c-silicon, N–C complex (N_Si–C_i), lowest-energy configuration for each charge state by DD-r2SCAN -> defect relaxation volume for q = 0 -20.2 Å3, biaxial strain coefficient of the defect formation energy ((001) plane, tensile positive), lowest value over all orientations, charge state 0 64 meV/%, upper bound over defect orientations of the formation energy change per unit tensile biaxial strain in the (001) plane, defect charge 0 344 meV/%, lowest slope of formation energy vs. tensile strain among defect orientations, uniaxial stress along [110], charge 0 14 meV/%, strain sensitivity of the defect formation energy under [110] uniaxial tensile stress, signed maximum over orientations (q = 0) 225 meV/%
aqueous conversion of [Ga(HCO3)(OH)(H2O)4]⁺ (octahedral, singlet, ligand bound by 1 O, protonated at O) to [Ga(HCO3)(OH)(H2O)3]⁺ (octahedral, singlet, ligand bound by 2 O, protonated at O), balanced by liquid water; ligand, in any protonation state: carbonate by ωB97M-V/SMD//B3LYP-D4 with no outer waters (remark: not checked against measurements) -> ΔG⦵ at 25 °C 6.6 kJ mol⁻¹
lone cobalt adatom on a pseudomorphic Pd monolayer film on Ru(0001) by transition-state theory on PBEsol with r2SCAN+rVV10's prefactor (remark: not checked against measurements; the added element's arrangement is assumed) -> adatom hop rate per path along the easy diffusion direction at 25 °C 5.6e+10 s⁻¹
gas-phase reaction SnCl3(NEt2) → SnHCl3 + EtN=CHMe by ωB97M(2)//PBE0-D3(BJ) (remark: not checked against measurements) -> ΔH_298K for the reaction 87.6 kJ mol⁻¹
NH2 adsorbed on the silicon-terminated (112) face of tetragonal MoSi2 already carrying 16.9 silicon adatoms per square nanometer, cell cross-section 1.24 nm^2 by rev-vdW-DF2 (remark: the surface itself rearranges; the layer rearranges into a lower form than its reference; the layer has a lower arrangement that the search missed) -> net adsorbate charge (Bader partitioning of the electron density) -0.75 e, ΔΦ (after minus before adsorption) -0.58 eV, highest-frequency harmonic mode of the adsorbate 3542 1/cm
SiH2Cl2(ads) on TiN(111) with NH termination, one NH on every next nitrogen lattice site, intact molecule, surface coverage 1.08 nm^-2 by r2SCAN+rVV10 (remark: an idealized termination) -> deformation energy of the surface 0.01 eV, adsorbate deformation energy 0.00 eV, E_int between the deformed adsorbate and surface -0.36 eV, adsorption energy contribution from nonlocal vdW correlation -0.26 eV, ΔZPE_ads 0.01 eV, largest harmonic wavenumber of the adsorbed species 2275 1/cm
Ge-H bond cleavage in GeH(SiH3)2-H (a cluster model of SiGe) by F⁻ in aqueous solution, 3 additional explicit water molecules, 1 M etchant, direct pathway without an adduct, not the lowest path found by ωB97M-V/C-PCM//B3LYP-D4 (remark: this method missed its lab check; ωB97M-V's barriers for Ge and SiGe are far above those from measured etch rates) -> largest free energy barrier at 25 °C measured from the reactants or any preceding minimum 183.9 kJ mol⁻¹
low-density a-InGaZnO4 model with ρ = 5.24 g·cm⁻³, In atom (bonded to 5 O at 2.09 to 2.17 Å), no defects, quench #2 by r2SCAN with semicore states (remark: such values missed their lab check, which had only other elements; a learned potential made the glass) -> C_Q(¹¹⁵In) 117 MHz